DFT results

GGA-PBEsol gives SbPbS₂ in P6₃/mmc a formation energy of -0.10 eV/atom.